InGaZnO4 in a low-density amorphous state at 4.75 g/cm³, H atom (neighbours Zn at 1.77 Å (which has 3 O), In at 1.88 Å (4 O); nearest O at 2.80 and 2.83 Å) at an O vacancy holding one H (charge 0; as H on metal; the missing O was bonded to 1 In, 1 Ga and 1 Zn; nearest metals In at 1.7 Å, Zn at 2.2 Å, Zn at 3.2 Å, In at 3.4 Å and Ga at 3.4 Å) / LAK on r²SCAN geometries (remark: not checked against measurements; a learned potential made the glass; this form is never the stable one in HSE06) / isotropic part of the ¹H hyperfine tensor: 25.2 MHz / ¹H hyperfine interaction along the principal axis of weakest coupling: 23.6 MHz / principal value of A(¹H) with the second-largest magnitude: 24.2 MHz / ¹H hyperfine coupling tensor principal component (largest in magnitude): 27.8 MHz